According to r2SCAN meta-GGA, In on Al's site in α-AlF3 (R-3c) has a shortest In–F bond length, q = 0 of 2.03 angstrom, an off-center displacement of In (charge state 0) of 0.01 angstrom, a shortest In–F bond length, q = -1 of 2.18 angstrom, an off-center displacement of In (charge state -1) of 0.24 angstrom, a shortest In–F bond length, q = -2 of 2.20 angstrom and an off-center displacement of In (charge state -2) of 0.67 angstrom.